{"compound": "Bi3In2Sn", "space_group": "P2_1/m, No. 11", "method": "r2SCAN+rVV10", "reflectivity for light of wavelength 450 nm [%]": 84, "reflectivity for light of wavelength 550 nm [%]": 83, "reflectivity for light of wavelength 633 nm [%]": 84, "reflectivity for light of wavelength 650 nm [%]": 84}
{"compound": "Ca2IrPd3Sn4", "space_group": "P-4m2", "method": "r2SCAN meta-GGA", "reflectivity for light of wavelength 450 nm [%]": 47, "reflectivity for light of wavelength 550 nm [%]": 61, "reflectivity for light of wavelength 633 nm [%]": 67, "reflectivity for light of wavelength 650 nm [%]": 67}
{"compound": "AlC2GaHf4", "space_group": "P-6m2, No. 187", "method": "r2SCAN meta-GGA", "reflectivity for light of wavelength 450 nm [%]": 42, "reflectivity for light of wavelength 550 nm [%]": 46, "reflectivity for light of wavelength 633 nm [%]": 50, "reflectivity for light of wavelength 650 nm [%]": 51}
{"compound": "MgSrZn3", "space_group": "P4_2/mmc, No. 131", "method": "r2SCAN meta-GGA", "reflectivity for light of wavelength 450 nm [%]": 69, "reflectivity for light of wavelength 550 nm [%]": 72, "reflectivity for light of wavelength 633 nm [%]": 73, "reflectivity for light of wavelength 650 nm [%]": 72}
{"compound": "Al3Ir2Sr", "space_group": "Cmcm, No. 63", "method": "r2SCAN meta-GGA", "reflectivity for light of wavelength 450 nm [%]": 42, "reflectivity for light of wavelength 550 nm [%]": 45, "reflectivity for light of wavelength 633 nm [%]": 56, "reflectivity for light of wavelength 650 nm [%]": 59}
{"compound": "SnTeY2", "space_group": "R-3m, No. 166", "method": "r2SCAN+rVV10", "reflectivity for light of wavelength 450 nm [%]": 35, "reflectivity for light of wavelength 550 nm [%]": 38, "reflectivity for light of wavelength 633 nm [%]": 39, "reflectivity for light of wavelength 650 nm [%]": 40}
{"compound": "Sr2Zn17", "space_group": "R-3m, No. 166", "method": "r2SCAN meta-GGA", "reflectivity for light of wavelength 450 nm [%]": 72, "reflectivity for light of wavelength 550 nm [%]": 71, "reflectivity for light of wavelength 633 nm [%]": 69, "reflectivity for light of wavelength 650 nm [%]": 68}
{"compound": "ThY2", "space_group": "R-3m, No. 166", "method": "r2SCAN meta-GGA", "reflectivity for light of wavelength 450 nm [%]": 70, "reflectivity for light of wavelength 550 nm [%]": 67, "reflectivity for light of wavelength 633 nm [%]": 62, "reflectivity for light of wavelength 650 nm [%]": 61}